Relaxed structures from a DFT study of C on Si's site at the C core of the Frank partial of vacancy type in SiC (P63mc)

They can include metastable forms and reference structures, such as a clean host or a free molecule. Learned potentials proposed many of the starting structures, and made any amorphous part.

The defect in the dipole's cell (C361Si359, charge -2), relaxed in r2SCAN:
720
Lattice="15.9459 -19.0004 0.0069 16.0182 19.0004 0.1043 0 0 12.3107" pbc="T T T"
C 14.191 -6.48 0.049
C 19.48 -6.548 0.062
Si 15.979 -5.924 0.061
Si 21.236 -5.862 0.065
C 16.022 -4.055 0.089
C 21.249 -4.001 0.078
C 10.688 -3.688 0.069
Si 17.789 -3.433 0.087
Si 12.524 -3.31 0.098
C 17.857 -1.563 0.108
Si 16.12 -0.929 0.127
Si 21.347 -0.9 0.098
C 16.101 0.935 0.141
C 21.236 0.918 0.131
Si 19.523 1.543 0.124
C 14.29 3.417 0.131
C 19.489 3.419 0.108
Si 10.754 3.758 0.112
Si 21.259 3.965 0.1
Si 16.034 4.058 0.118
C 10.698 5.611 0.089
Si 7.13 5.73 0.054
C 21.281 5.839 0.089
C 16.012 5.933 0.099
Si 12.467 6.382 0.096
Si 17.778 6.567 0.093
C 7.134 7.642 0.056
C 12.472 8.259 0.083
Si 10.664 8.686 0.076
Si 15.996 9.079 0.081
C 10.665 10.566 0.064
C 12.627 -1.474 0.173
C 10.912 0.977 0.214
Si 14.373 1.558 0.167
Si 10.9 -0.821 0.26
Si 6.422 0.242 1.255
C 7.989 -3.333 1.431
Si 4.462 -2.307 1.437
C 4.526 -0.361 1.371
C 16.795 -16.754 1.489
C 18.627 -14.204 1.525
C 13.243 -14.034 1.52
Si 15.037 -13.488 1.525
Si 20.414 -13.525 1.544
C 15.048 -11.567 1.548
C 9.736 -11.098 1.53
Si 13.289 -10.82 1.544
C 7.946 -8.391 1.511
Si 11.513 -8.143 1.545
C 6.16 -5.684 1.487
Si 7.964 -5.235 1.474
C 2.633 -2.904 1.463
Si 0.797 0.321 1.454
C 6.38 2.259 1.48
Si 2.674 2.873 1.48
C 20.406 -11.595 1.569
Si 18.612 -10.998 1.561
C 18.6 -9.098 1.577
C 13.267 -8.924 1.559
C 23.927 -8.751 1.598
Si 16.831 -8.454 1.575
Si 22.121 -8.306 1.591
C 16.841 -6.565 1.596
C 22.118 -6.441 1.602
C 11.513 -6.257 1.56
Si 18.61 -5.934 1.603
Si 13.333 -5.822 1.588
Si 23.865 -5.703 1.603
C 18.64 -4.064 1.622
C 13.383 -3.97 1.625
C 23.841 -3.889 1.607
Si 15.17 -3.409 1.63
Si 20.394 -3.399 1.62
Si 9.807 -3.028 1.628
Si 25.485 -2.952 1.606
C 29.114 -2.932 1.597
C 20.478 -1.545 1.635
Si 24.215 -1.067 1.601
Si 18.723 -0.932 1.646
C 30.908 -0.306 1.582
C 25.292 0.464 1.571
Si 27.19 0.526 1.589
C 27.38 2.523 1.606
Si 29.191 3.024 1.607
Si 8.09 3.207 1.573
C 22.099 3.348 1.639
Si 23.887 3.781 1.612
Si 18.646 4.049 1.646
C 8.062 5.157 1.575
C 23.939 5.641 1.617
C 13.373 5.846 1.64
C 18.643 5.929 1.633
Si 25.759 5.996 1.624
Si 9.785 6.09 1.622
Si 15.13 6.539 1.636
Si 20.424 6.493 1.627
C 9.802 7.977 1.614
Si 7.989 8.371 1.594
C 15.125 8.425 1.622
C 20.42 8.383 1.618
Si 23.996 8.714 1.621
Si 13.333 8.947 1.621
Si 18.66 9.07 1.617
C 13.32 10.845 1.608
C 18.643 10.971 1.606
Si 11.511 11.308 1.603
Si 22.202 11.405 1.608
Si 16.86 11.632 1.606
C 11.495 13.221 1.598
C 16.843 13.554 1.594
Si 13.216 14.096 1.597
Si 18.64 14.171 1.588
Si 14.974 16.757 1.583
C 15.248 -1.544 1.663
Si 13.518 -0.905 1.697
C 13.502 0.937 1.695
C 18.665 0.929 1.663
Si 22.192 1.478 1.678
Si 16.942 1.563 1.673
C 11.671 3.339 1.677
C 16.89 3.441 1.657
Si 13.408 3.996 1.666
C 9.876 -1.193 1.831
Si 11.755 1.526 1.753
C 8.7 -0.282 2.291
C 7.254 -0.655 2.684
Si 7.14 -2.571 2.933
Si 3.579 0.297 2.934
C 14.053 -16.691 3.037
Si 15.879 -16.101 3.034
C 8.829 -5.956 3.032
Si 5.298 -4.971 3.02
C 5.319 -3.042 2.987
C 1.731 -0.328 2.98
C 3.602 2.231 3.007
Si 5.423 2.897 3.023
C 15.923 -14.172 3.059
Si 17.719 -13.558 3.067
Si 12.387 -13.298 3.063
C 17.723 -11.638 3.094
C 12.391 -11.379 3.08
Si 15.946 -10.968 3.091
Si 21.274 -10.895 3.113
Si 10.64 -10.572 3.072
C 15.937 -9.071 3.108
C 21.257 -9.005 3.124
C 10.603 -8.676 3.079
Si 14.178 -8.361 3.103
Si 19.477 -8.436 3.121
Si 24.8 -8.037 3.139
Si 8.846 -7.856 3.051
C 14.19 -6.481 3.124
C 19.48 -6.549 3.139
C 24.8 -6.169 3.142
Si 15.978 -5.924 3.137
Si 21.236 -5.862 3.142
Si 10.656 -5.577 3.106
Si 26.518 -5.251 3.143
Si 22.989 -3.306 3.147
C 26.49 -3.327 3.143
Si 28.159 -2.322 3.136
C 23.146 -1.421 3.146
C 28.084 -0.27 3.128
Si 29.966 0.353 3.125
Si 24.455 1.26 3.1
C 24.714 3.099 3.145
Si 26.546 3.318 3.149
C 5.397 4.86 3.071
Si 7.139 5.713 3.111
C 7.139 7.631 3.122
C 10.664 10.565 3.141
C 21.303 10.838 3.148
C 15.976 10.981 3.147
Si 14.176 11.557 3.145
Si 19.536 11.575 3.145
C 14.148 13.496 3.136
C 19.519 13.491 3.131
Si 15.928 14.188 3.132
C 15.907 16.115 3.121
Si 17.729 16.748 3.105
C 16.02 -4.054 3.164
C 21.248 -4.001 3.155
C 10.701 -3.714 3.157
Si 17.788 -3.433 3.163
Si 12.538 -3.332 3.175
C 17.854 -1.562 3.183
C 12.667 -1.506 3.243
Si 16.116 -0.931 3.199
Si 21.346 -0.9 3.174
C 16.086 0.933 3.208
C 21.235 0.918 3.208
Si 19.522 1.543 3.2
Si 14.352 1.553 3.231
C 8.993 2.855 3.173
C 14.285 3.414 3.206
C 19.489 3.419 3.185
Si 10.731 3.754 3.207
Si 21.259 3.965 3.177
Si 16.03 4.056 3.194
C 26.612 5.251 3.161
C 10.692 5.61 3.174
C 21.281 5.839 3.167
C 16.01 5.931 3.176
Si 23.081 6.315 3.158
Si 12.462 6.38 3.176
Si 17.776 6.566 3.171
C 23.08 8.197 3.159
C 12.471 8.257 3.162
C 17.77 8.461 3.159
Si 10.663 8.684 3.152
Si 21.325 8.944 3.157
Si 15.996 9.078 3.159
Si 10.954 -0.868 3.312
C 11.016 0.919 3.332
Si 9.204 1.021 3.458
Si 6.343 0.193 4.328
C 4.489 -0.373 4.447
C 7.988 -3.336 4.507
C 2.623 -2.911 4.543
Si 4.447 -2.323 4.515
Si 0.795 0.321 4.532
C 16.794 -16.755 4.566
C 18.629 -14.203 4.6
C 13.243 -14.034 4.598
Si 15.037 -13.488 4.603
Si 20.417 -13.523 4.619
C 15.049 -11.567 4.626
C 20.408 -11.593 4.645
C 9.736 -11.098 4.609
Si 18.613 -10.997 4.637
Si 13.29 -10.82 4.622
C 13.268 -8.926 4.637
C 7.946 -8.392 4.59
Si 11.514 -8.147 4.625
C 11.517 -6.265 4.643
C 6.16 -5.686 4.565
Si 7.966 -5.238 4.556
C 25.292 0.465 4.648
C 6.355 2.271 4.556
Si 2.674 2.873 4.556
C 18.6 -9.097 4.655
C 23.925 -8.752 4.673
Si 16.831 -8.454 4.652
Si 22.12 -8.305 4.668
C 16.84 -6.565 4.673
C 22.117 -6.44 4.68
Si 18.609 -5.934 4.679
Si 13.335 -5.828 4.668
Si 23.865 -5.704 4.681
C 18.639 -4.064 4.698
C 13.389 -3.978 4.708
C 23.841 -3.889 4.685
Si 15.175 -3.413 4.71
Si 20.394 -3.399 4.697
Si 9.806 -3.013 4.696
Si 25.485 -2.952 4.683
C 29.113 -2.933 4.675
C 15.261 -1.55 4.742
C 20.477 -1.545 4.712
Si 24.215 -1.067 4.678
Si 18.722 -0.932 4.722
C 30.907 -0.307 4.66
Si 27.19 0.526 4.666
C 18.661 0.928 4.736
Si 16.937 1.561 4.744
C 27.38 2.523 4.684
Si 29.191 3.024 4.684
Si 8.039 3.299 4.686
C 22.099 3.348 4.716
C 16.889 3.44 4.732
Si 23.887 3.781 4.69
Si 13.408 3.993 4.743
Si 18.645 4.048 4.723
C 8.037 5.21 4.677
C 23.939 5.641 4.695
C 13.372 5.845 4.718
C 18.642 5.928 4.711
Si 25.759 5.996 4.702
Si 9.781 6.101 4.705
Si 15.129 6.538 4.713
Si 20.424 6.493 4.705
C 9.801 7.983 4.693
Si 7.986 8.37 4.669
C 15.125 8.424 4.7
C 20.42 8.382 4.697
Si 23.997 8.713 4.699
Si 13.332 8.947 4.698
Si 18.66 9.068 4.697
C 13.32 10.845 4.686
C 18.642 10.969 4.687
Si 11.51 11.307 4.68
Si 22.201 11.403 4.687
Si 16.859 11.63 4.685
C 11.495 13.22 4.676
C 16.839 13.552 4.674
Si 13.216 14.095 4.674
Si 18.634 14.165 4.667
Si 14.973 16.756 4.661
Si 13.535 -0.911 4.776
C 13.544 0.93 4.791
Si 11.809 1.51 4.846
Si 22.191 1.478 4.755
C 11.674 3.325 4.754
C 9.933 -1.178 4.89
C 8.75 -0.078 5.154
C 7.28 -0.572 5.721
Si 7.174 -2.521 5.999
Si 3.568 0.297 6.017
C 14.053 -16.691 6.114
Si 15.879 -16.101 6.112
C 15.924 -14.172 6.137
Si 17.72 -13.558 6.144
Si 12.387 -13.298 6.141
Si 8.847 -7.855 6.13
C 8.83 -5.954 6.111
Si 5.31 -4.957 6.097
C 5.341 -3.013 6.063
C 1.725 -0.328 6.06
C 3.594 2.231 6.087
Si 5.41 2.901 6.103
C 17.724 -11.637 6.171
C 12.391 -11.379 6.158
Si 15.947 -10.968 6.168
Si 21.268 -10.885 6.192
Si 10.64 -10.572 6.151
C 15.937 -9.071 6.186
C 21.253 -8.998 6.202
C 10.603 -8.675 6.159
Si 14.178 -8.362 6.182
Si 19.474 -8.433 6.199
Si 24.799 -8.037 6.216
C 14.192 -6.482 6.206
C 19.478 -6.547 6.217
C 24.799 -6.169 6.219
Si 15.979 -5.925 6.216
Si 21.235 -5.861 6.22
Si 10.657 -5.57 6.182
Si 26.518 -5.251 6.221
C 16.023 -4.056 6.244
C 21.248 -4.001 6.232
C 10.701 -3.705 6.23
Si 17.79 -3.434 6.242
Si 22.989 -3.306 6.224
C 26.49 -3.327 6.221
Si 28.16 -2.322 6.214
C 23.146 -1.421 6.223
C 28.085 -0.27 6.206
Si 29.966 0.353 6.204
Si 24.454 1.26 6.178
C 24.714 3.099 6.223
Si 26.546 3.317 6.226
C 5.391 4.867 6.151
C 26.612 5.251 6.239
Si 7.122 5.747 6.203
C 21.281 5.839 6.245
Si 23.081 6.315 6.236
Si 17.777 6.566 6.249
C 7.131 7.653 6.207
C 23.08 8.198 6.238
C 12.471 8.258 6.24
C 17.77 8.461 6.238
Si 10.663 8.688 6.231
Si 21.325 8.944 6.235
Si 15.996 9.078 6.237
C 10.664 10.567 6.219
C 21.304 10.839 6.228
C 15.975 10.981 6.226
Si 14.175 11.557 6.223
Si 19.539 11.579 6.223
C 14.147 13.495 6.215
C 19.526 13.5 6.208
Si 15.927 14.188 6.211
C 15.905 16.115 6.2
Si 17.726 16.747 6.185
Si 12.541 -3.331 6.252
C 17.86 -1.564 6.262
C 12.68 -1.505 6.323
Si 16.124 -0.932 6.279
Si 21.345 -0.9 6.252
C 16.105 0.932 6.291
C 21.234 0.918 6.284
Si 19.52 1.542 6.276
Si 14.378 1.554 6.316
C 8.99 2.869 6.252
C 14.29 3.414 6.283
C 19.488 3.418 6.262
Si 10.734 3.753 6.282
Si 21.259 3.964 6.255
Si 16.034 4.057 6.27
C 10.692 5.611 6.251
C 16.012 5.932 6.254
Si 12.462 6.381 6.253
Si 10.971 -0.863 6.386
C 11.035 0.925 6.42
Si 9.219 1.033 6.553
Si 6.359 0.227 7.405
C 4.5 -0.361 7.522
C 16.793 -16.754 7.645
C 6.164 -5.678 7.642
Si 7.968 -5.225 7.631
C 7.995 -3.316 7.581
C 2.63 -2.905 7.619
Si 4.456 -2.31 7.591
Si 0.796 0.321 7.612
C 6.356 2.286 7.634
Si 2.67 2.874 7.636
C 18.627 -14.203 7.68
C 13.244 -14.034 7.676
Si 15.037 -13.488 7.681
Si 20.413 -13.52 7.699
C 15.049 -11.567 7.703
C 20.407 -11.59 7.724
C 9.736 -11.098 7.687
Si 18.612 -10.996 7.716
Si 13.29 -10.819 7.7
C 18.599 -9.096 7.733
C 13.267 -8.923 7.715
Si 16.83 -8.454 7.731
C 7.947 -8.389 7.669
Si 22.119 -8.303 7.746
Si 11.513 -8.142 7.704
C 11.514 -6.255 7.723
Si 13.335 -5.824 7.748
C 30.908 -0.306 7.739
C 25.292 0.464 7.726
Si 27.19 0.526 7.744
Si 18.639 14.17 7.744
Si 14.973 16.757 7.74
C 23.925 -8.748 7.754
C 16.841 -6.565 7.753
C 22.116 -6.439 7.758
Si 18.609 -5.933 7.758
Si 23.864 -5.703 7.758
C 18.64 -4.063 7.778
C 13.388 -3.975 7.788
C 23.84 -3.889 7.762
Si 15.176 -3.412 7.789
Si 20.394 -3.399 7.775
Si 9.811 -3.002 7.773
Si 25.485 -2.952 7.761
C 29.113 -2.932 7.754
C 15.266 -1.55 7.822
C 20.479 -1.545 7.791
Si 24.215 -1.067 7.756
Si 18.724 -0.933 7.802
C 18.668 0.928 7.817
Si 22.191 1.478 7.831
Si 16.946 1.561 7.826
C 27.38 2.523 7.761
Si 29.192 3.024 7.762
Si 8.04 3.32 7.76
C 11.683 3.333 7.828
C 22.099 3.348 7.794
C 16.892 3.44 7.81
Si 23.887 3.78 7.767
Si 13.415 3.997 7.819
Si 18.647 4.048 7.801
C 8.032 5.226 7.755
C 23.939 5.641 7.772
C 13.376 5.848 7.795
C 18.644 5.929 7.788
Si 25.759 5.996 7.78
Si 9.781 6.105 7.781
Si 15.132 6.54 7.791
Si 20.424 6.494 7.783
C 9.801 7.986 7.771
Si 7.985 8.376 7.752
C 15.126 8.426 7.778
C 20.421 8.383 7.776
Si 23.997 8.715 7.778
Si 13.333 8.948 7.776
Si 18.661 9.071 7.774
C 13.32 10.846 7.764
C 18.643 10.972 7.764
Si 11.51 11.309 7.758
Si 22.204 11.409 7.764
Si 16.86 11.632 7.762
C 11.495 13.221 7.754
C 16.842 13.554 7.751
Si 13.216 14.096 7.753
Si 13.543 -0.908 7.855
C 13.562 0.933 7.87
Si 11.832 1.52 7.922
C 9.943 -1.169 7.962
C 8.764 -0.066 8.219
C 7.289 -0.552 8.801
C 5.347 -3.004 9.139
Si 7.177 -2.504 9.074
C 1.735 -0.326 9.139
Si 3.583 0.302 9.098
C 14.053 -16.691 9.193
Si 15.879 -16.1 9.191
C 15.923 -14.172 9.215
Si 17.719 -13.558 9.223
Si 12.387 -13.297 9.218
C 17.723 -11.637 9.249
C 12.391 -11.378 9.236
Si 15.946 -10.967 9.246
Si 10.64 -10.57 9.228
C 10.602 -8.673 9.236
Si 8.848 -7.848 9.207
C 8.83 -5.942 9.189
Si 5.313 -4.949 9.174
C 3.597 2.235 9.166
Si 5.41 2.91 9.181
C 5.39 4.871 9.23
Si 21.269 -10.887 9.273
C 15.937 -9.07 9.264
C 21.254 -8.999 9.28
Si 14.178 -8.36 9.261
Si 19.475 -8.433 9.277
Si 24.799 -8.035 9.295
C 14.191 -6.479 9.285
C 19.479 -6.547 9.295
C 24.799 -6.168 9.297
Si 15.979 -5.924 9.295
Si 21.236 -5.861 9.298
Si 10.655 -5.555 9.264
Si 26.518 -5.25 9.299
C 16.022 -4.055 9.324
C 21.248 -4.001 9.311
C 10.696 -3.68 9.316
Si 17.79 -3.433 9.321
Si 12.539 -3.321 9.331
Si 22.989 -3.306 9.302
C 26.49 -3.326 9.299
Si 28.16 -2.321 9.292
C 17.859 -1.563 9.343
C 23.146 -1.421 9.301
Si 21.346 -0.9 9.33
C 28.085 -0.27 9.284
Si 29.966 0.353 9.282
Si 24.455 1.26 9.256
C 9.001 2.889 9.309
C 24.714 3.099 9.3
Si 26.546 3.318 9.304
C 19.489 3.418 9.34
Si 21.259 3.965 9.333
Si 16.038 4.058 9.348
C 26.612 5.251 9.317
C 10.695 5.616 9.326
Si 7.124 5.743 9.288
C 21.281 5.839 9.323
C 16.014 5.933 9.331
Si 23.081 6.315 9.313
Si 12.465 6.384 9.33
Si 17.779 6.567 9.326
C 7.133 7.65 9.291
C 23.08 8.198 9.315
C 12.472 8.26 9.317
C 17.771 8.463 9.315
Si 10.663 8.689 9.309
Si 21.326 8.947 9.313
Si 15.997 9.08 9.315
C 10.664 10.568 9.297
C 21.306 10.843 9.305
C 15.976 10.983 9.303
Si 14.176 11.558 9.301
Si 19.541 11.583 9.3
C 14.149 13.497 9.292
C 19.53 13.505 9.286
Si 15.93 14.19 9.289
C 15.909 16.117 9.278
Si 17.733 16.75 9.263
C 12.678 -1.496 9.401
Si 16.122 -0.931 9.362
C 16.11 0.932 9.372
C 21.236 0.918 9.364
Si 19.523 1.542 9.356
Si 14.386 1.556 9.396
C 14.296 3.416 9.36
Si 10.743 3.761 9.354
Si 10.973 -0.843 9.465
C 11.05 0.942 9.482
Si 9.237 1.068 9.605
Si 6.39 0.261 10.498
C 4.525 -0.355 10.604
C 16.795 -16.754 10.724
C 7.946 -8.388 10.744
C 6.168 -5.671 10.72
Si 7.97 -5.214 10.711
C 7.992 -3.298 10.66
C 2.638 -2.9 10.698
Si 4.468 -2.301 10.67
Si 0.799 0.322 10.69
C 6.36 2.294 10.704
Si 2.674 2.873 10.715
C 18.627 -14.203 10.759
C 13.243 -14.034 10.753
Si 15.037 -13.488 10.759
Si 20.414 -13.523 10.78
C 15.048 -11.567 10.781
C 20.407 -11.593 10.804
C 9.735 -11.097 10.763
Si 18.612 -10.997 10.794
Si 13.289 -10.819 10.778
C 18.6 -9.097 10.811
C 13.267 -8.924 10.792
C 23.926 -8.749 10.832
Si 16.831 -8.454 10.809
Si 22.12 -8.304 10.824
Si 11.513 -8.141 10.78
C 16.841 -6.565 10.83
C 22.117 -6.439 10.835
C 11.514 -6.255 10.797
Si 18.609 -5.933 10.836
Si 13.333 -5.819 10.826
Si 23.865 -5.703 10.837
C 23.841 -3.889 10.84
Si 25.485 -2.952 10.839
C 29.114 -2.932 10.831
Si 24.215 -1.067 10.834
C 30.91 -0.305 10.816
C 25.293 0.464 10.804
Si 27.19 0.526 10.822
C 27.38 2.523 10.839
Si 29.191 3.024 10.84
Si 8.056 3.297 10.83
Si 23.887 3.781 10.845
C 8.042 5.206 10.841
C 23.94 5.641 10.85
C 9.801 7.984 10.848
Si 7.986 8.374 10.832
C 13.32 10.846 10.841
C 18.645 10.975 10.842
Si 11.511 11.308 10.836
Si 22.205 11.413 10.842
Si 16.862 11.634 10.84
C 11.495 13.221 10.831
C 16.845 13.557 10.829
Si 13.217 14.096 10.83
Si 18.643 14.175 10.822
Si 14.975 16.758 10.817
C 18.64 -4.064 10.856
C 13.384 -3.966 10.869
Si 15.173 -3.411 10.868
Si 20.394 -3.399 10.853
Si 9.795 -2.954 10.857
C 15.255 -1.548 10.904
C 20.479 -1.545 10.869
Si 13.528 -0.906 10.941
Si 18.724 -0.932 10.881
C 13.564 0.933 10.95
C 18.667 0.928 10.897
Si 22.192 1.478 10.911
Si 16.945 1.563 10.908
C 11.695 3.333 10.9
C 22.099 3.348 10.872
C 16.891 3.441 10.89
Si 13.422 4 10.895
Si 18.647 4.049 10.88
C 13.378 5.849 10.871
C 18.644 5.929 10.866
Si 25.759 5.997 10.857
Si 9.784 6.103 10.859
Si 15.134 6.541 10.868
Si 20.424 6.494 10.861
C 15.126 8.427 10.855
C 20.421 8.384 10.852
Si 23.997 8.716 10.854
Si 13.333 8.948 10.853
Si 18.661 9.072 10.852
C 9.922 -1.094 11.047
Si 11.842 1.521 10.985
C 8.816 0.143 11.368
C 7.358 -0.447 11.923
C 5.365 -2.985 12.219
Si 7.206 -2.472 12.165
C 1.737 -0.326 12.216
Si 3.59 0.299 12.177
C 3.603 2.233 12.245
C 14.053 -16.691 12.27
Si 15.879 -16.1 12.268
C 15.923 -14.172 12.293
Si 17.719 -13.558 12.301
Si 12.387 -13.297 12.296
C 17.722 -11.638 12.327
C 12.391 -11.379 12.313
Si 15.946 -10.968 12.324
Si 21.271 -10.89 12.35
Si 10.64 -10.571 12.305
C 15.937 -9.071 12.342
C 10.602 -8.674 12.312
Si 14.178 -8.36 12.337
Si 8.847 -7.852 12.283
C 8.829 -5.95 12.263
Si 10.652 -5.56 12.332
Si 5.322 -4.942 12.253
C 9.474 1.241 12.283
Si 24.455 1.26 12.333
C 9.072 2.722 12.337
Si 5.421 2.898 12.262
C 5.394 4.862 12.311
Si 17.733 16.751 12.34
C 21.255 -9.002 12.358
Si 19.476 -8.435 12.355
Si 24.8 -8.036 12.373
C 24.8 -6.168 12.375
Si 26.519 -5.25 12.377
Si 22.989 -3.306 12.38
C 26.49 -3.326 12.376
Si 28.16 -2.321 12.37
C 23.147 -1.42 12.379
C 28.085 -0.27 12.361
Si 29.966 0.353 12.359
C 24.714 3.099 12.378
Si 26.546 3.318 12.382
C 26.612 5.251 12.394
Si 23.082 6.315 12.391
C 23.08 8.198 12.391
C 17.771 8.462 12.392
Si 21.325 8.946 12.389
C 21.306 10.841 12.38
C 15.976 10.983 12.38
Si 14.176 11.558 12.378
Si 19.543 11.584 12.378
C 14.149 13.497 12.369
C 19.535 13.51 12.363
Si 15.93 14.19 12.366
C 15.909 16.117 12.354
